* rosiaite (PbSb$_{2}$O$_{6}$): GGA-PBE c$_{44}$ 35.34 GPa, Poisson's ratio (Voigt–Reuss–Hill average) 0.298, isotropic aggregate V$_{P}$ 4.778 km s⁻¹, transverse wave speed c$_{T}$ in a polycrystalline solid 2.561 km s⁻¹, Θ$_{D}$ (elastic) 343.4 K
* Cd5HgS3Te3 (P3m1): PET-OMat-S (machine-learned potential) c$_{44}$ 10.82 GPa, Poisson's ratio (Voigt–Reuss–Hill average) 0.355
* FePtNi (P3m1): SevenNet-0 (machine-learned potential) c$_{44}$ 28.87 GPa, Poisson's ratio (Voigt–Reuss–Hill average) 0.408, isotropic aggregate V$_{P}$ 4.412 km s⁻¹, transverse wave speed c$_{T}$ in a polycrystalline solid 1.737 km s⁻¹, Θ$_{D}$ (elastic) 250.3 K
* Co$_{3}$Pd$_{2}$ (I4/mmm): MEAM (force field) c$_{44}$ 148.4 GPa, Poisson's ratio (Voigt–Reuss–Hill average) 0.272, isotropic aggregate V$_{P}$ 6.551 km s⁻¹, transverse wave speed c$_{T}$ in a polycrystalline solid 3.664 km s⁻¹, Θ$_{D}$ (elastic) 522.6 K
* MoCrB$_{2}$ (I4$_{1}$md): SevenNet-0 (machine-learned potential) c$_{44}$ 89.63 GPa, Poisson's ratio (Voigt–Reuss–Hill average) 0.367, isotropic aggregate V$_{P}$ 7.437 km s⁻¹, transverse wave speed c$_{T}$ in a polycrystalline solid 3.406 km s⁻¹, Θ$_{D}$ (elastic) 540.9 K
* PtZnSn2 (P-3m1): PET-OMAD-S (machine-learned potential) c$_{44}$ 29.60 GPa, Poisson's ratio (Voigt–Reuss–Hill average) 0.371, isotropic aggregate V$_{P}$ 3.320 km s⁻¹, transverse wave speed c$_{T}$ in a polycrystalline solid 1.505 km s⁻¹, Θ$_{D}$ (elastic) 183.8 K
* IrCo$_{6}$ (R$\bar{3}$): PET-OMat-S (machine-learned potential) c$_{44}$ 78.84 GPa, Poisson's ratio (Voigt–Reuss–Hill average) 0.257, isotropic aggregate V$_{P}$ 5.028 km s⁻¹, transverse wave speed c$_{T}$ in a polycrystalline solid 2.874 km s⁻¹, Θ$_{D}$ (elastic) 421.4 K
* InGa$_{2}$Al$_{2}$As$_{5}$ (R3m): PET-MAD-S 1.6+D3(BJ) (machine-learned potential) c$_{44}$ 31.93 GPa, Poisson's ratio (Voigt–Reuss–Hill average) 0.265, calculated Vickers hardness (empirical relation) 5.512 GPa, isotropic aggregate V$_{P}$ 4.871 km s⁻¹, transverse wave speed c$_{T}$ in a polycrystalline solid 2.755 km s⁻¹, Θ$_{D}$ (elastic) 318.1 K
* TiMoW2Fe8 (P3m1): PET-OMat-S (machine-learned potential) c$_{44}$ 80.52 GPa, Γ-point frequency of the computational cell's topmost phonon branch 372.4 1/cm, E$_{mix}$ (ref. TiMo$_{3}$Fe$_{8}$ and TiW$_{3}$Fe$_{8}$, both P3m1) -1.882 meV/atom
* In$_{2}$GaAsSb$_{2}$ (P3m1): GGA-PBEsol c$_{44}$ 21.64 GPa, Poisson's ratio (Voigt–Reuss–Hill average) 0.295, calculated Vickers hardness (empirical relation) 3.505 GPa, isotropic aggregate V$_{P}$ 3.772 km s⁻¹, transverse wave speed c$_{T}$ in a polycrystalline solid 2.035 km s⁻¹, Θ$_{D}$ (elastic) 216.4 K
* CoZn (P6/mmm): PET-OMat-S (machine-learned potential) c$_{44}$ 34.93 GPa, Poisson's ratio (Voigt–Reuss–Hill average) 0.297, isotropic aggregate V$_{P}$ 4.951 km s⁻¹, transverse wave speed c$_{T}$ in a polycrystalline solid 2.659 km s⁻¹, Θ$_{D}$ (elastic) 362.3 K
* Cs$_{3}$ScV$_{2}$O$_{8}$ (P$\bar{3}$m1): CHGNet 0.3.0 (machine-learned potential) c$_{44}$ 10.83 GPa, Poisson's ratio (Voigt–Reuss–Hill average) 0.318, isotropic aggregate V$_{P}$ 3.783 km s⁻¹, transverse wave speed c$_{T}$ in a polycrystalline solid 1.956 km s⁻¹, Θ$_{D}$ (elastic) 245.0 K